SrRh2SiGe [Cm]
functional: HISS
volume per atom: 18 Å³/atom

orthorhombic SnCoCu2S4 [No. 42], uniaxially strained by -3% along [010], zero transverse strain
functional: PBEsol
net magnetization: 0.0 μ_B/atom